PET-OMat-S (machine-learned potential) run on VNb2WO8 (Pm), uniaxial [100] strain of -3% (remark: doubtful: it relaxed to a cell whose proportions differ from the given one's by over 8%) finished: cell volume per atom = 11.9 Å^3/atom
PBE run on ordered Ge1.5Si1.5N4 (Cc), +2% isotropic strain within the (100) plane (remark: doubtful) finished: hole effective mass (harmonic mean over directions) = 1.614 mₑ, ΔE vs. the undeformed cell = 10.68 meV/atom
PBE+D3(BJ) run on AsPN2Cl4 (Cm), uniaxial [010] strain of +4.5% (remark: doubtful) finished: effective mass of electrons = 3.42 mₑ
PBEsol run on NbTaCN (Cm), uniaxial [100] strain of +2.4% finished: electronic density of states near the Fermi level (within about 0.2 eV) = 0.537 states/eV per atom, average vF = 3.277 10⁵ m/s